Computed values

LaZnC (C2/m) by PBEsol → formation enthalpy -0.22 eV atom⁻¹
Mo2RhB2 (#58) by r2SCAN → formation enthalpy -0.44 eV atom⁻¹
La7Ta8VO8N16 (#1), (01-1) face by r2SCAN (remark: may be polar) → γ_surf 1.51 J/m2
Ga4SnSb2Se (#121) by r²SCAN+rVV10, averaged at 300 K → average hole effective mass 0.33 m_0
Sr8Ca15YSb16 (Cm) by HSEsol → calculated band gap 0.00 eV
YFeW2O8 (#2) by r²SCAN+U → ρ 7.37 g/cm^3, signed distance to the hull of all other phases (positive above) 32 meV per atom
TaMo7 (#71) by r2SCAN → bulk modulus B0 265 GPa
Sc2TiN3 (Immm) by r2SCAN → shear modulus G 186 GPa, Young's modulus 443 GPa